First-principles data

Q: What does r²SCAN give for a (10-10)-cut slab of MoP (about 14 Å thick, with C for the outermost P)?
A: The work function Φ is 4.25 eV.

Q: What does GGA-PBEsol give for the (10-10) surface of TaMn2 (P63/mmc) (8.2 Å film) (remark: doubtful)?
A: The work function Φ is 4.38 eV.

Q: What does r²SCAN give for a (110)-cut slab of LaC2 (about 14 Å thick)?
A: The work function Φ is 2.24 eV.

Task: estimate the vdW-DF-cx result for the (100) HfWO4 surface (I-4m2) (4.0 Å film).
Answer: work function Φ 3.72 eV